Computed values

r2SCAN gives an O atom (bonded to 2 In, 1 Ga and 1 Zn; 2.85 Å from the defect) at an O vacancy holding two H (charge 0; as two H on metals; the missing O was bonded to 2 In and 1 Zn; nearest metals In at 2.0 Å, In at 2.4 Å, Zn at 3.2 Å, Ga at 3.3 Å and Ga at 3.6 Å) in InGaZnO4 with an amorphous structure (remark: not checked against measurements; a learned potential made the glass; with the core hole its sign may differ) an initial-state oxygen 1s core-electron binding energy minus its mean value in the film without defects of -0.04 eV and an initial-state ΔBE(O 1s) vs. the same atom without the defect of 0.03 eV.